Computed values

[HSE] beta-Si3N4 (space group P63/m), Mg on Si's site next to Ti on Si's site, charge -1, spin 1/2, about C1 symmetry, nucleus: Si with 4 N at 1.72 to 1.74 Å, 1.74 Å from the atom with the most spin, the lower in isotropic coupling's size of 2 such: spin-up minus spin-down electron count in the atom's Voronoi cell = 0.006 electrons, s-projected spin magnetization within the atom's PAW sphere = -0.003 electrons, p-projected spin magnetization within the atom's PAW sphere = -0.006 electrons, d-projected spin magnetization within the atom's PAW sphere = 0.008 electrons